Calculated properties

| Compound | System | Functional | Remark | Result |
|---|---|---|---|---|
| amorphous SiO2 with 4.1 OH per nm² | reaction [C5H13O2Si]* + Ru(dmbd)(CO)3 → [C5H13O2Si]Ru(dmbd)(CO)2* + CO (Ru(dmbd)(CO)3 = tricarbonyl(2,3-dimethylbutadiene)ruthenium) at a full inhibitor layer of trimethoxy(propyl)silane (bound by Si(nPr)(OMe)3 + H* → SiC5H13O2* + CH4O; 2.8 per nm²), less one molecule per cell,, 1.45 nm² cell, gas at 10 Pa | transition-state theory on r²SCAN+rVV10 | not checked against measurements; an unconfirmed saddle; one patch of a glass that a learned potential made; the slab has a lower form; with estimated vibrations | log10 of the net turnover frequency in s⁻¹ at 150 °C, neglecting competing reactions -18.1; log10 of the net turnover frequency in s⁻¹ at 250 °C, neglecting competing reactions -15.4; log10 of the net turnover frequency in s⁻¹ at 350 °C, neglecting competing reactions -13.4 |
| a-Al2O3 (7.2 OH/nm²) | reaction BuNH2* → BuNH2 at a full inhibitor layer of butylamine (bound by BuNH2 + OH* → C4H10N* + H2O; 3.6 per nm²), 1.11 nm² cell | transition-state theory on rev-vdW-DF2//r²SCAN+rVV10 | r2SCAN+rVV10 missed its lab check on layers' densities and losses; no saddle was found; one patch of a glass that a learned potential made; other bonds change too; the loss may only thin the layer; the slab has a lower form | log10 of the net turnover frequency in s⁻¹ at 150 °C, neglecting competing reactions 6.1; log10 of the net turnover frequency in s⁻¹ at 250 °C, neglecting competing reactions 8.0; log10 of the net turnover frequency in s⁻¹ at 350 °C, neglecting competing reactions 9.3; log10 of the net turnover frequency in s⁻¹ at 450 °C, neglecting competing reactions 10.3 |
| a-HfO2 (6.7 OH/nm²) | reaction O-H* + HfCl4 → O-HfCl3* + HCl at a full inhibitor layer of butylamine (bound by BuNH2 + OH* → C4H10N* + H2O; 4.2 per nm²), less one molecule per cell,, 1.19 nm² cell, gas at 10 Pa | transition-state theory on optB88-vdW//r²SCAN+rVV10 | not checked against measurements; an unconfirmed saddle; one patch of a glass that a learned potential made; the separated products may be too high; with estimated vibrations | log10 of the net turnover frequency in s⁻¹ at 150 °C, neglecting competing reactions 1.2; log10 of the net turnover frequency in s⁻¹ at 250 °C, neglecting competing reactions 3.4; log10 of the net turnover frequency in s⁻¹ at 350 °C, neglecting competing reactions 4.0 |
| clean ruthenium (0001) surface | reaction CoCp(CO)2 → Co(C5H5)(CO)* + CO* (CoCp(CO)2 = dicarbonyl(cyclopentadienyl)cobalt) at a full inhibitor layer of aniline (bound by aniline → C6H6N* + ½ H2; 1.9 per nm²), less one molecule per cell,, 1.57 nm² cell, gas at 10 Pa | transition-state theory on optB88-vdW//r²SCAN+rVV10 | not checked against measurements; the product can fall back, so it assumes a further step that takes 1 s; with estimated vibrations | log10 of the net turnover frequency in s⁻¹ at 150 °C, neglecting competing reactions 4.3; log10 of the net turnover frequency in s⁻¹ at 250 °C, neglecting competing reactions 4.1; log10 of the net turnover frequency in s⁻¹ at 350 °C, neglecting competing reactions 3.7 |
| clean tungsten (110) surface | reaction SiH3(NiPr2) → SiH2(NiPr2)* + H* (SiH3(NiPr2) = (diisopropylamino)silane), 1.13 nm² cell, gas at 10 Pa | transition-state theory on optB88-vdW//r²SCAN+rVV10 | r2SCAN+rVV10 missed its lab check on sticking probabilities; an upper limit; no saddle was found; other bonds change too | log10 of the net turnover frequency in s⁻¹ at 150 °C, neglecting competing reactions 4.3; log10 of the net turnover frequency in s⁻¹ at 250 °C, neglecting competing reactions 4.3; log10 of the net turnover frequency in s⁻¹ at 350 °C, neglecting competing reactions 4.3; log10 of the net turnover frequency in s⁻¹ at 450 °C, neglecting competing reactions 4.2 |
| OH/NH-covered β-Si3N4(0001), with 6.0 OH nm⁻² and 6.0 NH nm⁻² | reaction O-H* + MoCl5 → O-MoCl4* + HCl, 1.50 nm² cell, gas at 10 Pa | transition-state theory on r²SCAN+rVV10 | this method missed its lab check on sticking probabilities; a higher saddle may lie on the way; includes a surface proton's move; the slab has a lower form | log10 of the net turnover frequency in s⁻¹ at 150 °C, neglecting competing reactions -5.2; log10 of the net turnover frequency in s⁻¹ at 250 °C, neglecting competing reactions -1.8; log10 of the net turnover frequency in s⁻¹ at 350 °C, neglecting competing reactions -0.7; log10 of the net turnover frequency in s⁻¹ at 450 °C, neglecting competing reactions -0.6 |